Calculated properties

Formula & Symmetry & Case & Functional & Remark & Result \\
\hline
scandium trialuminide & Pm-3m & nickel replacing scandium & optB86b-vdW on r2SCAN geometries & not checked against measurements & defect formation energy of dissolved Ni, chemical potentials fixed by bulk Ni and bulk Sc 1.89 eV \\
hydrogen at an interstitial site near the junction of monoclinic-phase HfO2(001) and amorphous SiO2 & - & site in a-SiO2 at 1.5 Å from interface no. 1, bound to 1 O in the +1 state and to 1 Si in the -1 state & hybrid DFT (HSE06) & one site in one model; a metastable level; the H stays a proton, with its electrons on the stack's own atoms; this method missed its lab check & defect level (+1/0) measured from the valence band edge of monoclinic HfO2 5.27 eV; (+1/0) charge-state transition energy measured downward from the bottom of the monoclinic HfO2 conduction band 0.41 eV; +1/0 trap level above the valence band edge of amorphous SiO2 5.81 eV; depth of the (+1/0) defect level below the conduction band edge of amorphous SiO2 1.66 eV; defect level (0/-1) measured from the valence band edge of monoclinic HfO2 2.93 eV; (0/-1) charge-state transition energy measured downward from the bottom of the monoclinic HfO2 conduction band 2.75 eV \\
the reaction CH2CHCHC* → CHCHCHC* + H* on Si-terminated C54-TiSi2(111) & - & - & optB88-vdW//rev-vdW-DF2 & the same calculation in rev-vdW-DF2 missed its lab check; the surface itself rearranges & activation energy (Ea) relative to the adsorbed reactant state 0.95 eV \\
hydroxylated α-cristobalite SiO2(101) with 4.9 single silanols per nm² & - & reaction O-SiMe3* + ZrCp(NMe2)3 → O-Zr(C5H5)(NMe2)2* + SiMe3(NMe2) (inhibitor's displacement; following O-H* + SiMe3(NMe2) → O-SiMe3* + HNMe2; the grafted Si is bonded to one O of the surface), 1.63 nm² surface cell & ωB97M-V//r2SCAN+rVV10 & not checked against measurements; a lower path may exist; includes a rearrangement after desorption & energetic span δE, max(Ej − Ei) with state j after state i, desorption included 2.11 eV \\
freestanding (100)-oriented tetragonal Hf0.5Zr0.5O2 (P42/nmc) thin film with a thickness of 8 cation layers & - & layered order with alternate Hf and Zr planes, 3.6 × 3.6 × 5.2 Å reference cell for indices, 1×2 in-plane repeat, no surface passivation & r2SCAN+rVV10 & not checked against measurements; the film left that phase as it relaxed, and what it became depends on the search; the k-mesh can miss a band edge & ionisation energy (mean of both faces) 5.97 eV; electron affinity E_vac − EC (avg. of both sides) 1.93 eV; calculated energy band gap (counting any surface states) 4.04 eV \\
SiHOCH3 adsorbed on the (10-12) facet of NbSi2 with Si as the terminating layer & - & - & r2SCAN+rVV10//rev-vdW-DF2 & the same calculation in rev-vdW-DF2 missed its lab check; the surface itself rearranges & E_form using CH4, H2O, SiH4 and H2 gases as references -0.52 eV \\
Ta(CH2)* → Ta* + CH2* on the Al-terminated (110) surface of Al3Ta & - & - & r2SCAN+rVV10//rev-vdW-DF2 & this method puts whole depositions too far uphill & surface reaction energy ΔE, each adsorbate in its own cell 0.83 eV \\
4H-SiC & P63mc & Rh on Si's site, 4H polytype, hexagonal (h) Si site, charge +1, no free-carrier scattering, 1e20 defects/cm³ & PBEsol (partly with r2SCAN force constants) + T-matrix and Boltzmann transport & the same calculation in r2SCAN missed its lab check on dopants that give free carriers; the defect's scattering is probably a little low; from a small supercell, whose images affect the defect strongly & κL (⊥ c, 300 K) 169 W/(m K); κph(300 K) along c 149 W/(m K) \\
otherwise clean Si (001)-2×1 surface with −3.0% in-plane lattice strain & - & reaction H* + H* → H2(g) (recombinative desorption) at the two atoms of one dimer (Si-H and Si-H), 2.22 nm² surface cell & transition-state theory on rev-vdW-DF2//r2SCAN+rVV10 & r2SCAN+rVV10 missed its lab check on barriers & lg(k/s⁻¹) at 400 °C -3.2; lg(k/s⁻¹) at 600 °C 0.6; lg(k/s⁻¹) at 800 °C 3.0; lg(k/s⁻¹) at 1000 °C 4.7 \\
fcc La & Fm-3m & r2SCAN structure & PBEsol + Boltzmann transport with a constant mean free path & the same calculation in r2SCAN missed its lab check; the structure isn't fully relaxed; the lattice has imaginary phonons at 295 K in one or more functionals & effective carrier density derived from the magnitude of the averaged Hall coefficient at 295 K 32.2 ×10²² cm⁻³; Hall mobility per nm of mean free path at 295 K 0.243 cm²/Vs \\
single Cl_Si defect 1.4 Å beneath the Si-terminated NiSi2(111) surface & - & chlorine relaxes away from the ideal site & BEEF-vdW on rescaled rev-vdW-DF2 geometries & the same calculation in rev-vdW-DF2 missed its lab check on pure metals; metastable, as the impurity lies over 1 eV lower away from the site & formation energy of substitutional Cl on the Si site relative to HCl(g) − 1/2 H2(g) and Si(s) 3.10 eV; E_seg (vs. equivalent site 4.6 Å deep, negative when this site is preferred) -0.04 eV \\
zinc-blende SiGe & F-43m & Cu on Si's site, an ordered alloy, charge 0, spin 1/2, about Cs symmetry, nucleus: Ge with 1 Cu at 2.33 Å and 3 Si at 2.38 to 2.41 Å, 3.85 Å from the atom with the most spin & PBEsol on HSE06 geometries & not the lowest state that a search found; not HSE06's ground state; probably depends on the cell's size; a mean over unlike nuclei or directions; sensitive to the k-mesh; rough, as it's sensitive to the k-mesh; the isotropic part lacks core polarization & a_iso(⁷³Ge) -14.7 MHz; b(⁷³Ge) (hyperfine tensor with A∥ = a + 2b) -2.80 MHz \\
W(110) with 3.5 F per nm² on its terrace & - & etch step *WOF + *F → WOF2(g) (the W is an adatom, and takes F from the terrace), 1.13 nm² cell & r2SCAN+rVV10 & not checked against measurements & ΔE_rxn (to adsorbed products) 0.55 eV \\
nickel monosilicide & Pnma & free-standing 0.77 nm thick (100) film, conduction along [001] at 300 K, slab of 12 atomic layers cleaved to leave Si 0.87 Å above the underlying Ni plane on each face, ordered array of 5.4 F adatoms per nm² on the upper face & DFT (r2SCAN) & not checked against measurements & ballistic-limit G/W (chemical potential shift Δμ = -0.2 eV) 4.22 G₀/nm; ballistic-limit G/W (chemical potential shift Δμ = -0.1 eV) 4.14 G₀/nm; ballistic-limit G/W (chemical potential shift Δμ = +0.1 eV) 4.36 G₀/nm; ballistic-limit G/W (chemical potential shift Δμ = +0.2 eV) 3.59 G₀/nm \\
wurtzite GaN(0001) thin-film capacitor with its top and bottom Cu(111) electrodes shorted together & - & 8 cation planes thick, fcc Cu strained to fit the film, abrupt single-domain model, at the interface that the polarization points toward & r2SCAN+rVV10 & not checked against measurements & d(outermost film cations–first electrode plane) 2.28 Å; vertical buckling in the electrode's terminating layer at the interface 0.31 Å; total Bader charge in the interface-side half of the electrode slab -1.65 e/nm²; avg. Bader charge, outermost film N -1.57 e; largest outward offset of the film's N from its terminal cation layer -0.68 Å \\
the reaction Cu(hfac)(vtms)* + H* → Cu(vtms)* + Hhfac* on Al-terminated θ-CuAl2(001) & - & Hhfac: hexafluoroacetylacetone (enol), hfac: hexafluoroacetylacetonate, vtms: vinyltrimethylsilane, SiC5H12 & rev-vdW-DF2 & this method puts whole depositions too far uphill & surface reaction energy ΔE, each adsorbate in its own cell -0.47 eV \\
[Co(HO2)2(H2O)3]⁰(aq) & - & trigonal bipyramidal, quartet, ligand bound by 2 O, protonated at O ×2; ligand, in any protonation state: peroxide & B3LYP-D4/C-PCM with no outer waters & - & length of the O–H bond to the most positive H atom 0.971 Å; zero-point vibrational energy (ZPVE) 279.1 kJ mol⁻¹; coordination number of Co 5 \\
free-standing (100) film of 6 cation layers cut from body-centred tetragonal (P42/mnm) AlN & - & hkl relative to a 5.3 Å × 5.3 Å × 3.1 Å cell, unpassivated & HSE06 on r2SCAN+rVV10 geometries & not checked against measurements & surface formation energy (mean of both faces) 1.67 J/m^2; energy relative to bulk wurtzite (P63mc) 349.6 meV per cation; energy of the crystal that it was cut from relative to the bulk wurtzite (P63mc) phase 66.8 meV per cation; size of the vacuum-level shift from one face to the other 0.00 eV \\
gaseous RhF2 & - & name: rhodium difluoride & ωB97M-V//ωB97X-D3(BJ) & - & change in cation energy upon geometry optimization from the neutral structure -0.31 eV; negative-ion energy change on relaxing from the neutral's geometry -0.15 eV \\
amorphous In-Ga-Zn oxide (In:Ga:Zn = 1:1:2) & - & Zn atom (neighbours O at 1.95, 1.98 and 2.07 Å; H at 1.58 Å; nearest metal Zn at 2.81 Å; 1.58 Å from the defect) at an O vacancy holding one H (charge -1; as H on metal; the missing O was bonded to 1 In and 2 Zn; nearest metals Zn at 1.6 Å, Zn at 1.9 Å, In at 2.0 Å, Zn at 3.0 Å and Zn at 3.1 Å) & DFT (r2SCAN) & such values missed their lab check; a learned potential made the glass; it may ionize in a larger cell; metals trap two of the electrons, and in HSE06 such forms are almost never as stable as charge +1 & electric quadrupole interaction constant C_Q(⁶⁷Zn) -24.2 MHz; asymmetry parameter η of the electric field gradient tensor 0.63 \\
amorphous HfO2 surface with an OH density of 6.7 nm⁻² & - & reaction Hf(NEtMe)4 → HfC12H32N4(H)* (in which the surface's O-H bond parts, with what it took from the surface in brackets; Hf(NEtMe)4 = tetrakis(ethylmethylamido)hafnium) at a full inhibitor layer of butanethiol (bound by BuSH + OH* → C4H9S* + H2O; 3.3 per nm²), less one molecule per cell,, 1.19 nm² supercell, gas pressure 10 Pa & transition-state theory on ωB97M-V//r2SCAN+rVV10 & not checked against measurements; from a constrained structure, not a true saddle; one patch of a glass that a learned potential made; with estimated vibrations & log10 of the first-order rate constant for reaction of the adsorbed species, in s⁻¹, at 250 °C 8.7 \\
gas-phase reaction MoOF4 + HOSiH2OSiH2OH → MoO(OSiH2OSiH2OH)F3 + HF & - & second reactant: a molecular model of a pair of neighbouring silanols; surface modeled: silica & ωB97X-D3(BJ) & - & bond length r(Mo–F) (reactant 1, reacting bond) 1.84 Å; Mayer bond order in reactant 1 of the Mo–F bond involved in the reaction 0.90; Hirshfeld atomic charge on molybdenum in reactant 1 1.13 e; d(H–O) of the reacting bond in the second reactant 0.97 Å; Mayer bond order in reactant 2 of the H–O bond involved in the reaction 0.93 \\
SiH2SiH2 adsorbate on the Si termination of TiSi(210) (axis convention b < c < a) & - & - & optB88-vdW//rev-vdW-DF2 & the same calculation in rev-vdW-DF2 missed its lab check & E_f (vs. SiH4(g), H2(g)) -1.43 eV \\
the gas-phase dissociative ionization e⁻ + Mo(NtBu)(NH2)2 → Mo(NtBu)(NH2)⁺ + NH2 + 2 e⁻ & - & - & r2SCAN-D4//ωB97X-D3(BJ) & not checked against measurements; a ground state's spin is unsure & minimum energy thermochemically required for the reaction at 0 K 9.68 eV \\
dissociative ionization of gaseous RuOI into RuO + I⁺ + 2 e⁻ by electron impact & - & - & PBE0-D3(BJ)//ωB97X-D3(BJ) & not checked against measurements; includes a large, rough spin-orbit shift; a ground state's spin is unsure & minimum energy thermochemically required for the reaction at 0 K 12.91 eV \\
rhodium thermal ALD on Rh(211), metal precursor [RhCl(PF3)2]2, co-reactant CH3OH & - & doses: 10 Pa for 2 s then 100 Pa for 10 s, with 5 s purges & a mean-field microkinetic model on r2SCAN+rVV10//rev-vdW-DF2 (worse than guessing on published processes) & this model missed its lab check; every site acts as a step edge in the model; the slab's lower magnetic state isn't used; self-limited growth, with solid C favoured & net Rh deposition per ALD cycle at 400 °C 7.5 atoms/nm² \\
Br atom elimination from SnBr2I upon gas-phase electron capture to leave the SnBrI⁻ anion & - & - & CCSD(T)//ωB97X-D3(BJ) & not checked against measurements & minimum energy thermochemically required for the reaction at 0 K -0.36 eV \\
wurtzite-type GaN with magnesium substituted on 12.5% and germanium on 12.5% of the cation sites & - & zero external stress, random alloy modelled by one Ga36Mg6Ge6N48 SQS & r2SCAN+rVV10 & not checked against measurements & √(C33^D/ρ) 8.04 km s⁻¹ \\
the gas-phase dissociative electron attachment e⁻ + ZrF4(NH3) → ZrF3(NH3)⁻ + F & - & - & ωB97M-V//ωB97X-D3(BJ) & not checked against measurements & minimum energy thermochemically required for the reaction at 0 K 6.27 eV \\
a-InGaZnO4 & - & O atom (bonded to 1 In, 1 Ga and 1 Zn; to 2 In and 1 Ga without the defect; 3.33 Å from the defect) at interstitial H (charge -1; as a hydroxyl; nearest metals Ga at 2.4 Å, In at 2.6 Å, Ga at 2.7 Å, Zn at 2.8 Å and In at 3.3 Å) & LAK on r2SCAN geometries & such values missed their lab check; a learned potential made the glass; it may ionize in a larger cell; metals trap two of the electrons, and in HSE06 such forms are almost never as stable as charge +1 & oxygen-17 quadrupolar coupling C_Q 3.02 MHz \\
gas-phase dissociative electron attachment e⁻ + nPrCHO → nPr⁻ + HCO & - & parent molecule: butanal & ωB97M-V//ωB97X-D3(BJ) & not checked against measurements & minimum energy thermochemically required for the reaction at 0 K 3.61 eV \\
Hf0.5Zr0.5O2:Sm (6.25 cat%) in the monoclinic P21/c phase with compensating V_O on 1.56% of sites & - & zero external stress, random alloy modelled by one Hf15Zr15Sm2O63 SQS & r2SCAN+rVV10 & not checked against measurements & ε∞ (mean) 4.66 \\